DFT results

When tetragonal Zr2Os (I4/mcm, tetragonal) is calculated with linear response in PBEsol, the electron-phonon coupling constant is 0.51.
When rhombohedral ordered In0.5Al0.5Te (R3m, rhombohedral) is calculated with HSE06+D3, the calculated energy band gap is 0.98 eV.
When tetragonal Zr3Cd (P4/mmm, tetragonal) is calculated with r²SCAN, the magnetization M is 0.00 Bohr magnetons per atom.
When rhombohedral yttrium indate (YInO3) (R-3, rhombohedral) is calculated with r²SCAN, the magnetization M is 0.00 Bohr magnetons per atom.